DFT results

Calculations on VPtTe4 (P2/m) (+6.75% shear strain between [100] and [010]) with optB88-vdW yield a net spin moment of 0.27 μB per atom. Calculations on LiNO3 (R-3c) with PBE (remark: doubtful) yield a hole conductivity effective mass (directional harmonic mean) of 3.851 m0.